When an O atom (bonded to 3 Ga; 3.96 Å from the defect) at an O vacancy (charge 0; the missing O was bonded to 1 In and 2 Zn; nearest metals Zn at 1.9 Å, In at 1.9 Å, Zn at 2.3 Å, Ga at 2.8 Å and Ga at 3.0 Å) in InGaZnO<sub>4</sub> in the amorphous state is calculated with HSE06 on r2SCAN geometries (remark: such values missed their lab check; a learned potential made the glass), the NQCC C_Q for ¹⁷O is 5.52 MHz. When Br in place of one Si atom 0.6 Å below the Si-terminated hexagonal MoSi2(10-11) surface (Br relaxes off the site) is calculated with rev-vdW-DF2, the Br height above the topmost atoms of the clean surface is 0.42 Å, the Br displacement from the ideal lattice site is 1.52 Å, the distance between Br and the closest Mo atom is 2.60 Å, the Br Bader charge is -0.47 e and the Δr<sub>max</sub> (host atoms) is 1.06 Å. When an ordered monolayer of the silanetriol C2H8O3Si (O-H* + R-Si(OH)3 → O-Si(OH)2R* + H2O, R = ethyl) on hydroxylated (0001) surface of α-Al<sub>2</sub>O<sub>3</sub> with a bridging OH coverage of 15.3 per nm² (3.41 molecules per nm², 2 per cell) is calculated with r2SCAN+rVV10 on rev-vdW-DF2 geometries (remark: not checked against measurements; the silanes aren't cross-linked), the reaction energy per molecule relative to the uncoated surface and gas-phase molecules (negative = favorable) is -0.69 eV. When substitutional Si on the Mo sublattice paired with a single Mo vacancy in Mo<sub>3</sub>Si (trimolybdenum silicide) in Pm-3n is calculated with DFT (PBEsol) (remark: not checked against measurements), the binding energy E<sub>b</sub> (Mo vacancy and Si on Mo's site, positive means attraction) is 0.15 eV. When an adlayer of Me-amd on Al-terminated θ-CuAl2(001) (1.46 nm² cell, Me-amd: N,N'-dimethylacetamidinate) is calculated with r2SCAN+rVV10//rev-vdW-DF2 (remark: not checked against measurements; the surface itself rearranges), the adsorbate formation energy, averaged over all adsorbates at 4.1/nm², with respect to CH<sub>4</sub>(g), NH<sub>3</sub>(g) and H<sub>2</sub>(g) is 3.71 eV. We ran transition-state theory with Eckart tunneling on r2SCAN-D4//ωB97X-D3(BJ) on the gas-phase ligand exchange MoH2Cp2 + Zn(C2H5)2 → MoH(C2H5)Cp2 + ZnH(C2H5) (remark: not checked against measurements; part of the path wasn't followed, so the barrier may be higher) and found that its log10 of the bimolecular rate constant in cm³/(molecule·s) at 100 °C (high-pressure limit) is -36.2, its log10 of the bimolecular rate constant in cm³/(molecule·s) at 200 °C (high-pressure limit) is -31.9, its log10 of the bimolecular rate constant in cm³/(molecule·s) at 300 °C (high-pressure limit) is -29.2 and its log10 of the bimolecular rate constant in cm³/(molecule·s) at 400 °C (high-pressure limit) is -27.2. We ran r2SCAN+rVV10 on the reaction O-H* + RuCpEt(CO)2 → O-RuEt(CO)2* + CpH (RuCpEt(CO)2 = dicarbonyl(cyclopentadienyl)(ethyl)ruthenium) at a full inhibitor layer of (dimethylamino)trimethylsilane (bound by SiMe3(NMe2) + H* → SiC3H9* + C2H7N; 2.8 per nm²), less one molecule per cell, on amorphous SiO<sub>2</sub> with 4.1×10¹⁴ OH/cm² (1.45 nm² cell) (remark: not checked against measurements; one patch of a glass that a learned potential made; the slab has a lower form) and found that its saddle-point energy relative to the isolated reactants is 1.00 eV, its transition-state energy relative to the adsorbed state is 1.70 eV, its inhibitor-induced shift in transition-state energy (inhibited minus uninhibited surface, each at its best site) is 0.51 eV, its ΔE, separated reactants → adsorbed products is 0.57 eV and its reaction energy to the fully separated products, referenced to the separated reactants is 1.44 eV. When an isolated neutral Ti–Au atom pair (lowest electronic state found, the interaction energy over the bare nuclei's repulsion) is calculated with scalar-relativistic r2SCAN (remark: not checked against measurements; r2SCAN's free Ti atom has a configuration that isn't the lowest in CCSD(T)), the interatomic screening function at 1 Å separation is 0.00620, the interatomic screening function at 1.1 Å separation is 0.00427, the interatomic screening function at 1.2 Å separation is 0.00293, the interatomic screening function at 1.3 Å separation is 0.00201, the interatomic screening function at 1.4 Å separation is 0.00135 and the interatomic screening function at 1.5 Å separation is 0.000888. When (dimethylamino)trimethylsilane adsorbed on GaN(0001) with three OH and one H<sub>2</sub>O per four surface Ga atoms (1.05 nm² cell) is calculated with transition-state theory on ωB97M-V//r2SCAN+rVV10 (remark: not checked against measurements; the polar slab has an unscreened field; the slab has a lower form), the E<sub>a</sub>(molecular desorption, 250 °C) in the Arrhenius rate law is 0.55 eV, the log10 of the molecular desorption rate constant in s⁻¹ at 150 °C is 11.3 and the log10 of the molecular desorption rate constant in s⁻¹ at 250 °C is 12.5. When an O atom (bonded to 1 In, 1 Ga and 2 Zn; 3.05 Å from the defect) at an O vacancy holding one H (charge -1; as H on metal; the missing O was bonded to 1 In and 2 Zn; nearest metals Zn at 1.8 Å, In at 2.1 Å, Zn at 2.8 Å, Zn at 2.8 Å and Zn at 3.0 Å) in amorphous In-Ga-Zn-O (In:Ga:Zn = 1:3:6) is calculated with HSE06 on r2SCAN geometries (remark: such values missed their lab check; a learned potential made the glass; it may ionize in a larger cell; metals trap two of the electrons, and in HSE06 such forms are almost never as stable as charge +1), the NQCC C_Q for ¹⁷O is -2.38 MHz. When chemical (antisite) disorder in Ni<sub>2</sub>Al<sub>3</sub> in P-3m1 (long-range order parameter 0.90, where 1 is ordered and 0 random, atoms at rest, averaged over directions) is calculated with PBEsol + Kubo-Greenwood (remark: not checked against measurements), the residual resistivity ρ<sub>0</sub> is 39.5 μΩ·cm. We ran DFT (r2SCAN) on a Li-on-Ga substitution neighboring a H interstitial (Li<sub>Ga</sub>–H<sub>i</sub>) in beta-gallium oxide in C2/m (charge -1, at a 4-fold site of Ga, Cs symmetry, local vibrational mode: the highest of 2, mainly a stretch of O-H) and found that its harmonic frequency shift on replacing the defect's hydrogen with deuterium is -998.5 1/cm, its H/D wavenumber ratio in the harmonic approximation on deuteration of the defect is 1.374 and its harmonic isotopic shift on replacing ¹⁶O with ¹⁸O at a site 0.97 Å from the defect's H is -11.8 1/cm.